First-principles data

Task: estimate the DFT (PBE) result for the (001) face of Nb3N5 (space group #63) (15.5 Å thick film).
Answer: ionization potential 4.75 eV

Q: What does DFT (PBE) give for GaInCu2S4 (space group #82)?
A: The lattice constant a is 5.486 Å and the lattice constant c is 10.97 Å.

Q: What does DFT (PBEsol) give for a neutral Si vacancy defect (Vac_Si) (site 1 of 2) in Si2SnGeO8 (space group #35) (24-atom supercell) (remark: doubtful: the moment doesn't fit the electron count, so bands are partly filled on this k-mesh)?
A: The net spin moment of the cell is 2.294 μB and the largest spin moment on one atom is 0.532 μB.

Q: What does EAM (force field) give for the (100) surface of WMo5 (space group P2/m) (10.8 Å film)?
A: The surface energy is 2.83 J/m2.

Q: What does DFT-LDA give for Sb replacing Se (Sb_Se) (site 2 of 4) in Hg3Cd3S2Se4 (space group #156) (8.33% Sb-doped) (remark: doubtful: the moment doesn't fit the electron count, so bands are partly filled on this k-mesh)?
A: The net spin moment of the cell is 0.535 μB and the largest spin moment on one atom is 0.173 μB.

Q: What does PET-MAD-S 1.6 (machine-learned potential) give for the (10-10) surface of R8 Ge (space group R-3) (9.4 Å film, hydrogen-capped)?
A: The surface energy relative to the bulk and H2 molecules is 0.415 J/m².

Task: estimate the EAM (force field) result for L12 Cu3Pt.
Answer: shear modulus (Hill average) 51.69 GPa, Young's modulus (Hill average) 140.2 GPa, elastic constant C11 196.3 GPa, elastic constant C12 146.4 GPa and elastic constant C44 83.77 GPa

Q: What does PET-OMat-S (machine-learned potential) give for CoCd3Se2S2 (space group #38)?
A: The formation energy is -0.44 eV/atom.

Q: What does rev-vdW-DF2 give for Bi replacing Te (Bi_Te) (next to 3 Ge and 3 Sc) in ScGe2SbTe5 (space group #156) (1 of 20 replaced)?
A: The lattice constant a is 4.204 Å, the lattice constant c is 17.14 Å, the mean distance from the doped site to its 6 nearest neighbours is 3.023 Å and the change in volume per atom is 0.001 %.

Task: estimate the DFT (PBEsol) result for a neutral C vacancy defect (Vac_C) (site 3 of 3) in Ta4C3 (space group #160) (28-atom supercell).
Answer: density of states within about 0.4 eV of the Fermi level 0.329 states/eV per atom

Task: estimate the DFT-LDA result for Br substituting for S (next to 2 Sn and 1 Zr) in ZrSnS4 (space group P2/m) (1 in 16) (remark: doubtful: it includes the strain energy of another functional's geometry).
Answer: substitution energy -0.97 eV

Q: What does DFT (PBEsol) give for InAl3Ga4O12 (space group #146) (remark: doubtful)?
A: The hole mass (harmonic mean over directions) is 2.977 m_e.